Compound  Symmetry  Case  Method  Average displacement of first-nearest-neighbor atoms away from the defect site [Å]  Largest host-atom relaxation distance [Å]
C14 Be2W  -  neutral Be-site vacancy (VBe) (site 1 of 2), 36-atom host supercell  r2SCAN  0.000  0.012
hexagonal WNi7  P-6m2, hexagonal  neutral W-on-Ni antisite (WNi) (site 3 of 3), 24-atom host supercell  r2SCAN  0.033  0.070